{"compound": "zinc monoxide", "space_group": "No. 186", "system": "slip by 1/3[2-1-10] on the (0001) plane, in the shuffle set", "method": "DFT-r2SCAN", "remark": "not checked against measurements", "γus (normal and lateral relaxation) [mJ/m²]": 1082, "fractional slip displacement at the energy maximum, with lateral as well as normal relaxation": 0.5}
{"compound": "gas-phase reaction InMe2(Me-amd) → InMe2 + Me-amd", "system": "Me-amd: N,N'-dimethylacetamidinato", "method": "a collision-limit estimate on CCSD(T)//PBE0-D3(BJ)", "remark": "not checked against measurements; the program warned about an electronic state", "log10 of the upper-bound first-order rate constant (s⁻¹) in the high-pressure limit at 200 °C": -21.8, "log10 of the upper-bound first-order rate constant (s⁻¹) in the high-pressure limit at 300 °C": -14.5, "log10 of the upper-bound first-order rate constant (s⁻¹) in the high-pressure limit at 400 °C": -9.4}